DFT results

At the rSCAN level, Ca$_{2}$Au$_{5}$Al$_{2}$ (P4/mmm) (remark: doubtful: it includes the strain energy of another functional's geometry) shows a heat of formation of -0.62 eV/atom.